Computed values

1. CdPb₂O₂ICl in Cm, no. 8: optPBE-vdW ΔH_mix relative to Pb₂CdO₂Cl₂ (C2/m) and Pb₂CdO₂I₂ (C2/m) 10.37 meV atom⁻¹